First-principles data

Zr_Mo point defect in suspended monolayer 2H-MoS2 by rev-vdW-DF2 (remark: such values missed their lab check) => charge-state transition level (+1/0) referenced to the VBM -0.24 eV, donor ionization energy (+1/0) 1.97 eV, defect level ε(+1/0) with respect to the vacuum level -6.40 eV, acceptor ionization energy (0/-1) 0.65 eV, charge-state transition level (0/-1) under the CBM 1.08 eV, defect level ε(0/-1) with respect to the vacuum level -5.51 eV
beta-silicon nitride, Pt interstitial (Pt_i), net spin 0 μB at charge 0 and 1 μB at charge -1 by r2SCAN meta-GGA (remark: one charge is never the lowest (negative U); this method missed its lab check) => acceptor ionization energy (0/-1) 3.37 eV, charge-state transition level (0/-1) under the CBM 1.62 eV
4H-silicon carbide, C-site Be (Be_C), on the 2a site with 4 Si neighbours at a mean 1.89 Å by HSE06 hybrid DFT (remark: the host's gap may be too narrow) => charge-state transition level (+2/0) referenced to the VBM 1.12 eV, charge-state transition level (+2/0) under the CBM 2.02 eV, acceptor ionization energy (0/-1) 1.67 eV, charge-state transition level (0/-1) under the CBM 1.47 eV, charge-state transition level (-1/-2) referenced to the VBM 2.22 eV, charge-state transition level (-1/-2) under the CBM 0.92 eV; vs measured: SiC (6H, P63mc): defect level above the valence band = 320 meV (for Be, acceptor); SiC (phase not stated): defect level above the valence band = 0.6 eV (for Be, acceptor, simplified-model analysis, Hall measurements), defect level above the valence band = 0.42 eV (for Be, Hall mobility, acceptor, one of two levels of double acceptor, simplified analysis, Hall measurements), defect level above the valence band = 0.6 eV (for Be, acceptor, second of two levels, simplified model analysis, Hall measurements)
hafnium oxide (HfO2) [No. 137], O-site N (N_O) by G₀W₀@r2SCAN + r2SCAN relaxation energies (remark: the host's gap may be too narrow; not converged with the cell's size; not checked against measurements) => charge-state transition level (+1/-1) referenced to the VBM 2.40 eV